NiAgPd₂In₂ (space group P3m1) was studied in DFT-PBEsol, where its lowest Γ-point phonon frequency excluding acoustic modes (imaginary reported as negative) equals 71.64 cm-1.
Within MACE-MPA-0 (machine-learned potential), Au3VO4 (space group I-42m) is found to have a lowest Γ-point phonon frequency excluding acoustic modes (imaginary reported as negative) of -120.5 cm-1.
Ti₂RuNiBi₂ (space group I4̄2d) was studied in MACE-MPA-0 (machine-learned potential), where its lowest Γ-point phonon frequency excluding acoustic modes (imaginary reported as negative) equals 65.32 cm-1.
Within PET-MAD-S 1.6 (machine-learned potential), Ta2W5 (space group R-3m) is found to have a lowest Γ-point phonon frequency excluding acoustic modes (imaginary reported as negative) of 115.5 cm-1.
Within MACE-MPA-0 (machine-learned potential), Ti₄RuZn (space group P4/mmm) is found to have a lowest Γ-point phonon frequency excluding acoustic modes (imaginary reported as negative) of 103.3 cm-1.
Within DFT (LDA), Au2CuSn (space group Fm-3m) is found to have a lowest Γ-point phonon frequency excluding acoustic modes (imaginary reported as negative) of 82.05 cm-1.
TaAl6 (space group C2/m) was studied in PET-OMAD-S (machine-learned potential), where its lowest Γ-point phonon frequency excluding acoustic modes (imaginary reported as negative) equals 90.77 cm-1.
Hg₃ZnSTeSe₂ (space group Amm2) was studied in Stillinger-Weber (force field), where its lowest Γ-point phonon frequency excluding acoustic modes (imaginary reported as negative) equals 43.97 cm-1.